{"formula": "GeS4Tl2Zn", "sg": "I-42m, tetragonal", "xc": "r²SCAN+rVV10", "energy of formation [eV per atom]": -0.59}
{"formula": "NbRb3Se2Te2", "sg": "Fmm2, orthorhombic", "xc": "r²SCAN+rVV10", "mean electron mass [electron masses]": 1.10}
{"formula": "Cu3PtZn4", "sg": "Pmma, orthorhombic", "xc": "DFT-r2SCAN", "resistivity times mean free path along worst axis [×10⁻¹⁶ Ω m²]": 10.3}
{"formula": "CoGe2RhSr", "sg": "I-4m2, tetragonal", "xc": "DFT-r2SCAN", "mean Bader charge (Sr) [e]": 1.39, "mean Bader charge (Co) [e]": -0.10, "mean Bader charge (Rh) [e]": -0.72, "mean Bader charge (Ge) [e]": -0.29}
{"formula": "HPtZr", "sg": "P4/nmm, tetragonal", "xc": "DFT-r2SCAN", "colour CIELAB (L*)": 73, "colour CIELAB (a*)": 0.00, "colour CIELAB (b*)": -3, "colour CIELAB (C*)": 3}
{"formula": "Ba2PtSnO6", "sg": "R-3m", "xc": "DFT-r2SCAN", "electrons per atom (filled shells, Ba 5p)": 5.9, "band centre from the valence band top (filled shells, Ba 5p) [eV]": -11.46, "electrons per atom (filled shells, Pt 5d)": 7.6, "band centre from the valence band top (filled shells, Pt 5d) [eV]": -3.62, "electrons per atom (filled shells, Sn 5s)": 0.6, "band centre from the valence band top (filled shells, Sn 5s) [eV]": -7.14}
{"formula": "Ag12AlMg3", "sg": "P4/mmm, tetragonal", "xc": "DFT-r2SCAN", "nearest neighbours (Ag–Ag) [Å]": 2.85, "nearest neighbours (Ag–Al) [Å]": 2.85, "nearest neighbours (Mg–Ag) [Å]": 2.91}
{"formula": "Pu2RbS8Sb", "sg": "Cm, monoclinic", "xc": "DFT-HSE06", "computed least direct gap [eV]": 1.42}
{"formula": "ordered LaAuSn0.5Ge0.5", "sg": "P3m1, trigonal", "xc": "DFT-r2SCAN", "interband ε2 (0.5 eV)": 4.6, "interband ε2 (0.75 eV)": 9.5, "interband ε2 (1 eV)": 16, "interband ε2 (1.25 eV)": 43, "interband ε2 (1.5 eV)": 50, "interband ε2 (2 eV)": 17}
{"formula": "Al5Cu4Ni", "sg": "C2/m, monoclinic", "xc": "DFT-r2SCAN", "absorption of a small sphere in water (400 to 700 nm) [μm²/μm³]": 13, "absorption of a small sphere in water (700 to 1350 nm) [μm²/μm³]": 6.8}
{"formula": "rhombohedral iron(III) fluoride", "xc": "r²SCAN+U", "electrons per atom (filled shells, Fe 3d)": 5.5, "band centre from the valence band top (filled shells, Fe 3d) [eV]": -4.73, "electrons per atom (filled shells, F 2p)": 5.7, "band centre from the valence band top (filled shells, F 2p) [eV]": -1.96}
{"formula": "Pt2SrZn3", "sg": "P6/mmm, hexagonal", "xc": "DFT-r2SCAN", "energy of formation [eV per atom]": -0.69}
{"formula": "AgBaIn4", "sg": "Cmcm, orthorhombic", "xc": "DFT-r2SCAN", "resistivity times mean free path along worst axis [×10⁻¹⁶ Ω m²]": 26.2}
{"formula": "AgMgSe2", "sg": "P4/mmm, tetragonal", "xc": "DFT-r2SCAN", "width of hyperbolic range [eV]": 0.00, "mean interband ε2 from 800 to 2500 nm": 6.9}
{"formula": "AcRb2Se4Y", "sg": "P2/m, monoclinic", "xc": "r²SCAN+rVV10 shifted to the HSE06 gap", "refractive index at long wavelengths": 2.20, "electronic permittivity": 4.86, "refractive index at 589 nm": 2.33, "birefringence at long wavelengths": 0.102, "birefringence at 589 nm": 0.140, "Abbe number": 12}
{"formula": "Au2ScSr", "sg": "P4/mmm, tetragonal", "xc": "DFT-r2SCAN", "energy of formation [eV per atom]": -0.78}